Within MACE-MPA-0 (machine-learned potential), monoclinic Co$_2$Mn$_5$(001) surface [C2/c] (d$_{slab}$ = 12.4 Å) is found to have an E$_{surf}$ of 2.88 J/m2.
The (10-11) surface of Hf4C3 [R-3m] (5.6 Å film) was studied in N12 (remark: doubtful: it includes the strain energy of another functional's geometry), where its E$_{surf}$ equals 3.29 J/m2.